Calculated properties

## the reaction Co(iPr-amd)2* → Co(CH3CH(CH3)NC(CH3)NC(CH3)CH3)(iPr-amd)* + H* on Co/Si-terminated CoSi(100), iPr-amd: N,N'-diisopropylacetamidinate
RPBE//rev-vdW-DF2 results
remark: this method puts whole depositions too far uphill; close to its periodic image, so may depend on the cell's size; may be bound too weakly, as this method favours another spin
reaction energy (each species adsorbed separately): 0.74 eV

## amorphous TiO2 with 4.1 OH per nm², reaction O-[C6H11]* + MoCl5 → O-MoCl4* + [C6H11]Cl at a full inhibitor layer of 3-hexyne (bound by hexyne + H* → C6H11*; 2.7 per nm²), less one molecule per cell,, 1.46 nm² cell
HSE06-D3(BJ)//r2SCAN+rVV10 results
remark: not checked against measurements; one patch of a glass that a learned potential made
reaction energy (from the separated reactants to the adsorbed products): -1.82 eV

## SnO2 (amorphous), reaction Sn-O + HF → Sn-F + H-O of one molecule with one Sn-O bond, site-averaged over 3 representative bonds
rev-vdW-DF2 on r2SCAN+rVV10 geometries results
remark: the same calculation in r2SCAN+rVV10 missed its lab check on reaction energies; a learned potential made the glass; the search is unsure in glasses with a metal; many such bonds gave no path; at some sites the attacked bond doesn't fully break
reaction energy (from the free gas and the empty glass, negative if favourable): 0.72 eV

## Ta(C2H5)I4* → TaI4* + C2H5* on Al-terminated Al3Ta(110)
optB88-vdW//rev-vdW-DF2 results
remark: this method puts whole depositions too far uphill
reaction energy (each species adsorbed separately): -1.08 eV

## amorphous HfO2 surface with an OH density of 6.7 nm⁻², reaction O-[C3H9Si]* + Hf(NMe2)4 → O-Hf(NMe2)3* + [C3H9Si]NMe2 (Hf(NMe2)4 = tetrakis(dimethylamido)hafnium) at a full inhibitor layer of (dimethylamino)trimethylsilane (bound by SiMe3(NMe2) + H* → SiC3H9* + C2H7N; 2.5 per nm²), 1.19 nm² supercell
r2SCAN+rVV10 results
remark: not checked against measurements; one patch of a glass that a learned potential made; other bonds change too
reaction energy (from the separated reactants to the adsorbed products): -0.26 eV
reaction energy (from the separated reactants to the separated products): -0.14 eV

## Ru(0001) (clean surface), reaction HfCp(OMe)3 → C8H13HfO3* + H* (by C-H scission; HfCp(OMe)3 = (cyclopentadienyl)trimethoxohafnium) at a full inhibitor layer of acetylacetone (enol) (bound by Hacac → C5H7O2* + ½ H2; 2.5 per nm²), less one molecule per cell,, 1.57 nm² supercell
r2SCAN+rVV10 results
remark: not checked against measurements; other bonds change too
reaction energy (from the separated reactants to the adsorbed products): -1.09 eV

## SiCl3N(CH3)2* → SiCl2N(CH3)2* + Cl* step on the Si-terminated PtSi(011) slab (axes b < a < c)
RPBE//rev-vdW-DF2 results
remark: not checked against measurements
reaction energy (each species adsorbed separately): -1.52 eV

## surface reaction cyclo[CH2CH2CH2CH2CH2CH](ads) → cyclo[CH2CH2CH2CH2CHCH](ads) + H(ads) on Co(0001)
optB88-vdW//rev-vdW-DF2 results
remark: not checked against measurements
reaction energy (each species adsorbed separately): -0.30 eV

## bromine transfer from TiNBr* to the N/Ti-terminated TiN(100) surface to give TiN* and Br*
rev-vdW-DF2 results
remark: this method puts whole depositions too far uphill
reaction energy (each species adsorbed separately): 1.02 eV

## SiI(a) → I(a) + Si(a) on the NiSi2(111) surface terminated by Si
rev-vdW-DF2 results
remark: not checked against measurements
reaction energy (each species adsorbed separately): -0.41 eV

## reaction Al(EtCp)(CH3)2* → Al(EtCp)(CH3)* + CH3* on Al/Ni-terminated NiAl(110)
RPBE//rev-vdW-DF2 results
remark: this method puts whole depositions too far uphill
reaction energy (each species adsorbed separately): -0.38 eV

## β-Si3N4(0001) with 6.0 NH2 and 6.0 NH per nm², reaction Hf-N-H* + SiH2Cl2 → Hf-N-SiH2Cl* + HCl (next cycle's ligand exchange; following N-H* + HfCl4 → N-HfCl3* + HCl and then N-HfCl3* + NH3 → N-HfCl2(NH2)* + HCl and then N-HfCl2(NH2)* + NH3 → N-HfCl(NH2)2* + HCl and then N-HfCl(NH2)2* + NH3 → N-Hf(NH2)3* + HCl; the grafted Hf is bonded to one N and two NH2 of the surface), 1.50 nm² cell
HSE06-D3(BJ)//r2SCAN+rVV10 results
remark: not checked against measurements; other bonds change too
reaction energy (from the separated reactants to the separated products): -0.22 eV
reaction energy (from the separated reactants to the adsorbed products, before desorption): -1.30 eV
desorption energy of the gaseous product: 1.08 eV

## amorphous Al2O3 surface with an OH density of 7.2 nm⁻², reaction O-H* + Ru(EtCp)2 → O-Ru(EtCp)* + EtCpH (Ru(EtCp)2 = bis(ethylcyclopentadienyl)ruthenium) at a full inhibitor layer of (dimethylamino)trimethylsilane (bound by SiMe3(NMe2) + H* → SiC3H9* + C2H7N; 2.7 per nm²), 1.11 nm² supercell
ωB97M-V//r2SCAN+rVV10 results
remark: not checked against measurements; one patch of a glass that a learned potential made; the slab has a lower form
reaction energy (from the separated reactants to the separated products): 1.85 eV

## CH3NCCH2_ads → CH2CNCH2_ads + H_ads on silicon-terminated CoSi2(111)
RPBE//rev-vdW-DF2 results
remark: not checked against measurements
reaction energy (each species adsorbed separately): 1.20 eV

## H loss from cyclic CH(SiH3)CHCHCHCH* to cyclic CH(SiH2)CHCHCHCH* and adsorbed H on Si-terminated Mo3Si(110)
optB88-vdW//rev-vdW-DF2 results
remark: not checked against measurements
reaction energy (each species adsorbed separately): 0.18 eV

## COH* → CO* + H* on Mo(111)
optB88-vdW//rev-vdW-DF2 results
remark: not checked against measurements
reaction energy (each species adsorbed separately): -0.97 eV

## surface reaction COOH_ads → CO2_ads + H_ads on tetragonal MoSi2(110) terminated by both Mo and Si atoms
optB88-vdW//rev-vdW-DF2 results
remark: not checked against measurements
reaction energy (each species adsorbed separately): -0.32 eV

## surface reaction cyclo[CH2CH2CH2CH2CH2CH2CHCH](ads) → cyclo[CH2CH2CH2CHCH2CH2CHCH](ads) + H(ads) on IrAl(110) with mixed Al/Ir termination
RPBE//rev-vdW-DF2 results
remark: not checked against measurements
reaction energy (each species adsorbed separately): 0.93 eV

## the reaction Mo(NH)F* → Mo(HF)N* on Mo/N-terminated β-Mo2N(001)
RPBE//rev-vdW-DF2 results
remark: this method puts whole depositions too far uphill
reaction energy (each species adsorbed separately): 1.97 eV

## the reaction Al(C2H5)2F* → Al(C2H5)2* + F* on Al/Co-terminated CoAl(110)
RPBE//rev-vdW-DF2 results
remark: this method puts whole depositions too far uphill
reaction energy (each species adsorbed separately): 0.60 eV

## a-SiN:H with 20 at.% H (Si44N62H26 model), reaction Si-N + CH3OH → Si-OCH3 + H-N of one molecule with one Si-N bond, minimum over the sampled bonds of this type
r2SCAN+rVV10 results
remark: this method missed its lab check on reaction energies; the glass is a bond-switching model; includes a lasting rearrangement of the glass
reaction energy (from the free gas and the empty glass, negative if favourable): -1.31 eV

## the reaction SiClCH3* → SiCH3* + Cl* on Ru/Si-terminated CsCl-type RuSi(110)
r2SCAN+rVV10//rev-vdW-DF2 results
remark: not checked against measurements
reaction energy (each species adsorbed separately): 0.44 eV

## reaction RhO(chd)* → Rh(chd)* + O* on Rh(111), chd: 1,3-cyclohexadiene
optB88-vdW//rev-vdW-DF2 results
remark: this method puts whole depositions too far uphill
reaction energy (each species adsorbed separately): -0.15 eV

## reaction Ru(Me-amd)2(CO)* → Ru(Me-amd)(CO)* + Me-amd* on Al-terminated RuAl(100), Me-amd: N,N'-dimethylacetamidinate
RPBE//rev-vdW-DF2 results
remark: this method puts whole depositions too far uphill
reaction energy (each species adsorbed separately): -1.14 eV

## reaction C2* → 2 C* on Ni/Si-terminated NiSi(010) (axes b < a < c)
optB88-vdW//rev-vdW-DF2 results
remark: not checked against measurements; the surface itself rearranges
reaction energy (each species adsorbed separately): -0.02 eV

## reaction Al(dmap)(CH3)* → Al(CH3)* + dmap* on Al-terminated θ-CuAl2(001), dmap: 1-dimethylamino-2-propoxide
optB88-vdW//rev-vdW-DF2 results
remark: this method puts whole depositions too far uphill
reaction energy (each species adsorbed separately): 0.31 eV

## the reaction H2O2* → 2 OH* on Cu(111)
rev-vdW-DF2 results
remark: not checked against measurements
reaction energy (each species adsorbed separately): -3.24 eV

## Si(100)-(2×1), with one F on each dimer atom, etch step (*Si)2(*SiF)Si• + BCl3(g) → (*Si)2(*SiF)SiCl + BCl2(g) (the dangling bond taking Cl from BCl3), 1.18 nm² cell
HSE06-D3(BJ)//r2SCAN+rVV10 results
remark: not checked against measurements
reaction energy (from the separated reactants to the separated products): 0.95 eV

## CH3C(O)2CHC(CH3)O* dissociation to acac* and O* on Ir(111), acac: acetylacetonate
r2SCAN+rVV10//rev-vdW-DF2 results
remark: not checked against measurements
reaction energy (each species adsorbed separately): -0.15 eV

## bare Si(001)-2×1 surface with one Sn atom buried just below the reaction site, reaction AsH3(g) → AsH2* + H* (dissociative adsorption) at the two atoms of one dimer (bare Si and bare Si), 2.36 nm² surface cell
r2SCAN+rVV10 results
remark: not checked against measurements
reaction energy (from the separated reactants to the product): -2.49 eV

## Si0.5Ge0.5(100)-(2×1), with one F on each dimer atom, etch step (*Ge)(*Si)SiF2 → the surface without it + SiF2(g) (SiF2 leaving; once the site has reacted with 1 F2), at a site where one Si atom starts bonded to F at 1.59, F at 1.59, Si at 2.34, Ge at 2.38 Å, 1.22 nm² cell
rev-vdW-DF2//r2SCAN+rVV10 results
remark: r2SCAN+rVV10 missed its lab check on desorption; one random arrangement of the alloy
reaction energy (to the separated products): 2.51 eV

## amorphous SiO2 surface with an OH density of 4.1 nm⁻², reaction [C4H10O3P]* + Ru(dmbd)(CO)3 → [C4H10O3P]Ru(dmbd)(CO)2* + CO (Ru(dmbd)(CO)3 = tricarbonyl(2,3-dimethylbutadiene)ruthenium) at a full inhibitor layer of butylphosphonic acid (bound by BuPO3H2 + OH* → PC4H10O3* + H2O; 3.4 per nm²), 1.45 nm² supercell
ωB97M-V//r2SCAN+rVV10 results
remark: not checked against measurements; one patch of a glass that a learned potential made; the slab has a lower form
reaction energy (from the separated reactants to the adsorbed products): 0.23 eV
reaction energy (from the separated reactants to the separated products): 0.39 eV